Simulation summary

[HISS] SrCaAg2As2(11-20) slab (P-3m1), d_slab = 11.1 Å: theoretical minimum direct band gap = 0.753 eV
[HSE12s] rhombohedral NaN3(10-10) slab, d_slab = 6.3 Å: theoretical minimum direct band gap = 3.679 eV
[PBEsol] K2HfH6(10-10) slab (P-62m), d_slab = 16.3 Å: theoretical minimum direct band gap = 3.330 eV
[HISS] BeZn4S5 (R3m), (11-20) surface, 5.6 Å film: theoretical minimum direct band gap = 4.186 eV